Formula	Symmetry	Theory	Result
CaAu2Zn2Ga	P-3m1	DFT (r2SCAN)	EFG tensor eigenvalue Vzz for Au 16.7 ×10²¹ V/m²; EFG asymmetry parameter η at the Au site 0.00
Sc4Pd2AgAu	R-3m	DFT (r2SCAN)	EFG tensor eigenvalue Vzz for Au 2.64 ×10²¹ V/m²; EFG asymmetry parameter η at the Au site 0.00; modulus of the gold nuclear quadrupole coupling e²Qq/h 35.0 MHz; highest ν_NQR(Au) 17.5 MHz
La5Ni2Au2	Cmce	DFT (r2SCAN)	EFG tensor eigenvalue Vzz for Au -13.7 ×10²¹ V/m²; EFG asymmetry parameter η at the Au site 0.80
NaCu3F8	C2/m	DFT (r2SCAN)	EFG tensor eigenvalue Vzz for Na -0.84 ×10²¹ V/m²; EFG asymmetry parameter η at the Na site 0.80; modulus of the sodium nuclear quadrupole coupling e²Qq/h 2.10 MHz; highest ν_NQR(Na) 1.16 MHz
Sc2MnIr3	P6_3/mmc	DFT (r2SCAN)	EFG tensor eigenvalue Vzz for Ir -24.5 ×10²¹ V/m²; EFG asymmetry parameter η at the Ir site 0.63; modulus of the iridium nuclear quadrupole coupling e²Qq/h 484 MHz; highest ν_NQR(Ir) 258 MHz
Y8Rh3Pt2	Cmmm	DFT (r2SCAN)	EFG tensor eigenvalue Vzz for Pt -7.95 ×10²¹ V/m²; EFG asymmetry parameter η at the Pt site 0.04
Mg2IrAg	P4/mmm	DFT (r2SCAN)	EFG tensor eigenvalue Vzz for Ir -17.0 ×10²¹ V/m²; EFG asymmetry parameter η at the Ir site 0.00
KNiIrBr6	P312	r2SCAN+U+rVV10	EFG tensor eigenvalue Vzz for Ir 2.11 ×10²¹ V/m²; EFG asymmetry parameter η at the Ir site 0.00; modulus of the iridium nuclear quadrupole coupling e²Qq/h 41.6 MHz; highest ν_NQR(Ir) 20.8 MHz
PtAg2Au6	C2/m	DFT (r2SCAN)	EFG tensor eigenvalue Vzz for Pt 2.16 ×10²¹ V/m²; EFG asymmetry parameter η at the Pt site 0.60
Rb2HgPoS	P2_1/m	r2SCAN+rVV10	EFG tensor eigenvalue Vzz for Hg 54.8 ×10²¹ V/m²; EFG asymmetry parameter η at the Hg site 0.61; modulus of the mercury nuclear quadrupole coupling e²Qq/h 512 MHz; highest ν_NQR(Hg) 272 MHz
Mn4AuGaC2	P-6m2	DFT (r2SCAN)	EFG tensor eigenvalue Vzz for Au -17.3 ×10²¹ V/m²; EFG asymmetry parameter η at the Au site 0.00; modulus of the gold nuclear quadrupole coupling e²Qq/h 229 MHz; highest ν_NQR(Au) 115 MHz
Pd3Pt2Sn2	C2/m	DFT (r2SCAN)	EFG tensor eigenvalue Vzz for Pt 10.5 ×10²¹ V/m²; EFG asymmetry parameter η at the Pt site 0.07
Sc2NiPt	P4/mmm	DFT (r2SCAN)	EFG tensor eigenvalue Vzz for Pt 6.36 ×10²¹ V/m²; EFG asymmetry parameter η at the Pt site 0.00
Sc3NiIr2	Cmmm	DFT (r2SCAN)	EFG tensor eigenvalue Vzz for Ir -7.55 ×10²¹ V/m²; EFG asymmetry parameter η at the Ir site 0.20
Ba2AgAuBi2	P-6m2	r2SCAN+rVV10	EFG tensor eigenvalue Vzz for Au 32.5 ×10²¹ V/m²; EFG asymmetry parameter η at the Au site 0.00; modulus of the gold nuclear quadrupole coupling e²Qq/h 430 MHz; highest ν_NQR(Au) 215 MHz
Ho2Au2In	P4/mbm	DFT (r2SCAN)	EFG tensor eigenvalue Vzz for Au 19.2 ×10²¹ V/m²; EFG asymmetry parameter η at the Au site 0.70; modulus of the gold nuclear quadrupole coupling e²Qq/h 254 MHz; highest ν_NQR(Au) 137 MHz
LaIr2Al3	Cmcm	DFT (r2SCAN)	EFG tensor eigenvalue Vzz for Ir -26.5 ×10²¹ V/m²; EFG asymmetry parameter η at the Ir site 0.18
La2Pd3AuSb4	P-4m2	DFT (r2SCAN)	EFG tensor eigenvalue Vzz for Au -6.35 ×10²¹ V/m²; EFG asymmetry parameter η at the Au site 0.00
SrHgBr4	I4_1/a	r2SCAN+rVV10	EFG tensor eigenvalue Vzz for Hg 9.97 ×10²¹ V/m²; EFG asymmetry parameter η at the Hg site 0.00
Y2ScPtAu2In3	Amm2	DFT (r2SCAN)	EFG tensor eigenvalue Vzz for Pt 18.1 ×10²¹ V/m²; EFG asymmetry parameter η at the Pt site 0.00; EFG tensor eigenvalue Vzz for Au 26.5 ×10²¹ V/m²; EFG asymmetry parameter η at the Au site 0.20; modulus of the gold nuclear quadrupole coupling e²Qq/h 350 MHz; highest ν_NQR(Au) 176 MHz
Ho5Ir2	C2/c	DFT (r2SCAN)	EFG tensor eigenvalue Vzz for Ir 21.3 ×10²¹ V/m²; EFG asymmetry parameter η at the Ir site 0.39; modulus of the iridium nuclear quadrupole coupling e²Qq/h 421 MHz; highest ν_NQR(Ir) 216 MHz
NpNCl	R-3m	r2SCAN+rVV10	EFG tensor eigenvalue Vzz for N -0.52 ×10²¹ V/m²; EFG asymmetry parameter η at the N site 0.00; modulus of the nitrogen nuclear quadrupole coupling e²Qq/h 0.255 MHz; highest ν_NQR(N) 0.191 MHz; EFG tensor eigenvalue Vzz for Cl 0.75 ×10²¹ V/m²; EFG asymmetry parameter η at the Cl site 0.00
Np3ZrP4	Cmmm	DFT (r2SCAN)	EFG tensor eigenvalue Vzz for Zr 1.75 ×10²¹ V/m²; EFG asymmetry parameter η at the Zr site 0.80; modulus of the zirconium nuclear quadrupole coupling e²Qq/h 7.44 MHz; highest ν_NQR(Zr) 2.03 MHz
HgCdS2	P2_1/m	r2SCAN+rVV10	EFG tensor eigenvalue Vzz for Hg 55.6 ×10²¹ V/m²; EFG asymmetry parameter η at the Hg site 0.22; modulus of the mercury nuclear quadrupole coupling e²Qq/h 521 MHz; highest ν_NQR(Hg) 262 MHz